Simulation summary

DFT-r2SCAN predicts that an O atom (bonded to 1 In and 2 Ga; 3.63 Å from the defect) at an O vacancy holding two H (charge +2; as one H on metal and a hydroxyl; the missing O was bonded to 3 Ga; nearest metals Ga at 1.8 Å, Ga at 2.3 Å, Ga at 2.7 Å, Ga at 3.0 Å and Ga at 3.0 Å) in amorphous In-Ga oxide (In:Ga = 1:2) (remark: such values missed their lab check; a learned potential made the glass) has a nuclear quadrupole coupling constant C_Q of ¹⁷O of 6.03 MHz and an asymmetry parameter η of the electric field gradient tensor of 0.34.
DFT-r2SCAN gives La+P co-substituted HfO₂ with the tetragonal P42/nmc structure (cation-site fractions: 3.12% La, 3.12% P) (zero pressure, one Hf₃₀LaPO₆₄ SQS) (remark: the same calculation in r2SCAN+rVV10 missed its lab check; the tetragonal cell is distorted, and is tetragonal only on average) an E − E_Pca2_1 of -10.8 meV per formula unit.